First-principles data

Within transition-state theory on optB88-vdW//r²SCAN+rVV10, the reaction O-H* + Hf(NMe2)4 → O-Hf(NMe2)3* + HNMe2 (Hf(NMe2)4 = tetrakis(dimethylamido)hafnium) at a full inhibitor layer of (dimethylamino)trimethylsilane (bound by SiMe3(NMe2) + H* → SiC3H9* + C2H7N; 3.4 per nm²), less one molecule per cell, on amorphous TiO2 with 4.1 OH/nm² (supercell area 1.46 nm², p_gas = 10 Pa) (remark: not checked against measurements; one patch of a glass that a learned potential made; with estimated vibrations) is found to have an Ea(from adsorbed state, 250 °C) in the Arrhenius rate law of 0.02 eV, a log10[k(250 °C)/s⁻¹] for the adsorbed precursor state reacting of 9.0, a base-10 logarithm of the reverse rate coefficient in s⁻¹ at 250 °C of 3.4, an Arrhenius-form activation energy for release of the gaseous product from the surface at 250 °C of 0.62 eV, a log10 of the first-order rate constant for desorption of the gaseous product in s⁻¹ at 250 °C of 12.0 and a log10 of the probability of reaction per gas-surface collision at 250 °C of -0.3. One CH4 molecule in hydrogenated amorphous silicon carbonitride (SiCN:H) with 39% H (modelled as Si36N22C28H54) (at one cell's bottleneck, in a ring of 13 Si, 10 C and 3 N atoms, centred 1.67 Å from the nearest atom of the undisturbed glass, closest contact H to H 1.75 Å) was studied in r²SCAN+rVV10 (remark: the glass is a bond-switching model), where its hopping distance for the barrier crossing equals 5.2 Å, its max. net displacement of a matrix atom in the diffusion jump equals 0.3 Å, its ΔE‡ for that one hop from the shallower to the deeper site (coarser settings) equals 1.01 eV and its hopping barrier for that one jump from its deeper minimum, using coarser settings equals 1.06 eV. Within scalar-relativistic CCSD(T), a two-atom system of uncharged Sr and Zr in free space (lowest-energy electronic solution found, vs. two non-interacting atoms) (remark: not checked against measurements) is found to have an interatomic potential energy U(r) at r = 1.8 Å of 9.262 eV, an interatomic potential energy U(r) at r = 2 Å of 4.227 eV and an interatomic potential energy U(r) at r = 2.2 Å of 1.985 eV. Within DD-PBE0 on r²SCAN geometries, interstitial Mo in a-SiN:H with 20 at.% H (charge state +2, EF at midgap, averaged over the lowest-energy site of each cell) (remark: not checked against measurements; the glass is a bond-switching model; the glass settled further in some cells) is found to have a solution energy relative to an isolated Mo atom of -1.45 eV. The band of the Si-H stretch of SiH3 bonded to Si (one mode per cell) at the reacting site after the step SiH4(g) → SiH3* + H* (at the two atoms of one dimer (bare Si and bare Si)) on clean Si0.25Ge0.75(001)-2×1 (2.5 nm² per periodic cell) was studied in PBEsol (remark: not checked against measurements; the product may have lower forms), where its infrared band strength per cell for out-of-plane polarisation equals 11 km/mol. the aqueous conversion of [Zr(CH4N2O)(OH)4(H2O)] (distorted octahedral, singlet, ligand bound by 1 carbonyl O) to [Zr(CH4N2O)(OH)4] (trigonal bipyramidal, singlet, ligand bound by 1 carbonyl O) (balanced by liquid water; ligand, in any protonation state: urea) was studied in r²SCAN-D4/SMD//B3LYP-D4 with no outer waters (remark: not checked against measurements), where its standard Gibbs energy change (ΔG°, 25 °C) equals 10.9 kJ/mol. Within PBE0-D3(BJ)//ωB97X-D3(BJ), the gas-phase DEA reaction RhH2F + e⁻ → RhHF + H⁻ (remark: not checked against measurements; a species has a lower, rearranged form) is found to have a thermochemical onset at 0 K of 2.06 eV. Within harmonic transition-state theory on optB88-vdW//rev-vdW-DF2, the reaction CuI* → Cu* + I* on Al-terminated θ-CuAl2(001) precovered with 10.9 Al per nm² (slab cell with a surface area of 1.46 nm²) (remark: the same calculation in rev-vdW-DF2 missed its lab check on clean surfaces' barriers; the saddle has no imaginary mode on a rigid slab) is found to have a log10 of the backward rate constant in site⁻¹ s⁻¹ at 300 °C and unit coverages of 8.1 and a log10 of the reactive sticking probability at 300 °C of 0.0. Within r²SCAN+rVV10, NiCp2 adsorbed on bare Cu(111) (coverage 1.14 per nm², intact) is found to have a q_ads (Bader, net) of 0.08 e, a Φ(with adsorbate) − Φ(without adsorbate) of -1.31 eV and an unsigned net spin moment of the adsorbate by Hirshfeld population analysis of 1.69 μ_B. Within scalar-relativistic PBE0, a two-atom system of uncharged O and W in free space (lowest-energy electronic solution found, classical scattering integral over the repulsive part of the pair potential, energy as ECM) (remark: not checked against measurements) is found to have a momentum-transfer cross section at 100 eV of 2.71 Å², a momentum-transfer cross section at 300 eV of 1.72 Å², a momentum-transfer cross section at 1000 eV of 0.914 Å² and a momentum-transfer cross section at 3000 eV of 0.445 Å². Within LDA, Ba-substituted perovskite SrTiO3 (3 Ba on Sr sites per 4 formula units) (lowest arrangement found, (110) film at +2% biaxial strain, space group Pm, pseudocubic axes a ≤ b, single domain at 0 K and fixed strain) (remark: the same calculation in r2SCAN+rVV10 missed its lab check; for one orientation of the dopants; the cell is polar, so this may be a frozen ferroelectric's response; omits the quantum motion that keeps real SrTiO3 non-polar) is found to have a smallest principal component of the static permittivity tensor of 35.3, an intermediate principal static dielectric constant of 86.1 and a static dielectric constant εs (largest principal component) of 90.6. Be-doped rock-salt MgO (4 Be replacing Mg in 16 formula units) (one quasi-random cell, (111) film clamped to the lattice of TiN, space group P1, pseudocubic axes a ≤ b ≤ c, single domain at 0 K and fixed strain) was studied in LDA (remark: the same calculation in r2SCAN+rVV10 missed its lab check; for one orientation of the dopants; r2SCAN+rVV10 misses the rise in permittivity seen in real (Be,Mg)O films), where its Tr(ε_static)/3 equals 10.0, its total (electronic + ionic) out-of-plane dielectric constant equals 9.37, its static dielectric tensor component εaa equals 9.69, its zero-frequency dielectric constant for E ∥ b equals 10.1 and its static dielectric constant along c equals 10.2. Ce-doped polar orthorhombic (Pca2_1) ZrO2 with Ce on 6.25% of cation sites, the dopants filling adjacent cation planes normal to the polar phase's c axis in turn (cell and ions relaxed to zero stress, Zr30Ce2O64 cell, single-domain state, 1 along the long axis, 3 along P measured from the fluorite phase) was studied in LDA (remark: not checked against measurements), where its piezoelectric tensor element e33 equals -2.00 C/m², its piezoelectric tensor element e31 equals -1.13 C/m², its piezoelectric tensor element e32 equals -1.82 C/m², its piezoelectric tensor element e15 equals -0.12 C/m² and its piezoelectric tensor element e24 equals 0.78 C/m². Within r2SCAN, a Ga atom (bonded to 4 O; 3.66 Å from the defect) at interstitial H (charge +1; as a hydroxyl; nearest metals In at 2.4 Å, In at 2.5 Å, Ga at 2.6 Å, In at 2.8 Å and In at 3.0 Å) in amorphous indium gallium zinc oxide with an atomic ratio of In:Ga:Zn = 2:1:1 (remark: not checked against measurements; a learned potential made the glass; without the cell's charged background, about 0.2 eV higher per unit of positive charge; with the core hole its sign may differ) is found to have an initial-state contribution to the Ga 1s binding energy shift from the average over Ga atoms in the defect-free film of 0.23 eV and an initial-state Ga 1s core-level shift (CLS) from the same atom's binding energy in the pristine structure of 0.08 eV. the surface reaction AlH2F_ads → AlH2_ads + F_ads on single-crystal Rh(111) was studied in RPBE//rev-vdW-DF2 (remark: this method puts whole depositions too far uphill; a bond is so stretched that an adsorbate may be little more than its pieces), where its ΔE_rxn (species adsorbed separately) equals 2.36 eV. Within r²SCAN-D4//ωB97X-D3(BJ), the gas-phase dissociative electron attachment e⁻ + GeCl2(NMe2)2 → GeCl2(NMe2)⁻ + NMe2 (remark: not checked against measurements) is found to have a thermochemical onset at 0 K of -0.24 eV.